HoB3 (space group Pmc21), compare: mixture by BEEF-vdW → formation energy in BEEF-vdW -0.550 eV per atom, spread of the formation energy over BEEF-vdW's ensemble 0.072 eV per atom, spread of the energy above the mixture of its competing phases 11 meV per atom, share of the ensemble in which it lies below the mixture of its competing phases 0.00 %